When the reaction O-H* + Ru(PhEt)(Et-chd) → O-Ru(PhEt)(Et-chd·H)* (Ru(PhEt)(Et-chd) = (1-ethyl-1,4-cyclohexadiene)(ethylbenzene)ruthenium) on methylated amorphous SiO2 with 2.8 × 10¹⁴ Si-CH3/cm² and 1.4 × 10¹⁴ OH/cm² (SiOCH model) (cell footprint 1.45 nm²) is calculated with r²SCAN+rVV10 (remark: one patch of a glass that a learned potential made; the slab may have a lower form), the QTAIM charge of the reacting O atom at the transition state is -1.60 e, the QTAIM charge of the reacting H atom at the transition state is 0.07 e, the QTAIM charge of the reacting Ru atom at the transition state is 0.83 e and the QTAIM charge of the reacting C atom at the transition state is -0.07 e.